Calculated properties

DFT (PBEsol) gives Sc6HfZr (Pmm2) a bulk modulus of 68 GPa. PET-OMAD-S (machine-learned potential) gives ordered ScTiSi0.25Ge0.75 (I4mm, #107) a bulk modulus of 91 GPa.